Simulation summary

band alignment in DD-RSH-CAM (as a correction to r2SCAN) predicts that the (010) surface of Sr5LaAlHf3Ge2O18 in Cm (against: GaN) (remark: a learned potential puts a cut that couldn't be used 0.20 J/m² lower) has a DD-RSH-CAM conduction band offset relative to GaN of 2.57 eV, a DD-RSH-CAM valence band offset (hole barrier from GaN) of 1.53 eV and a minimum carrier injection barrier from GaN (DD-RSH-CAM) of 1.53 eV.